Simulation summary

According to r2SCAN+rVV10, Ra2PO2N2H (No. 62) has a volume of 15 Å³/atom.

At the r2SCAN level, Ba23PbSb8(BO3)8 (No. 156) shows a volume of 25 Å³/atom.

According to r2SCAN+rVV10, KSrSb (No. 216) has a volume of 42 Å³/atom.

According to r2SCAN, Sc3O4F (No. 9) has a volume of 12 Å³/atom.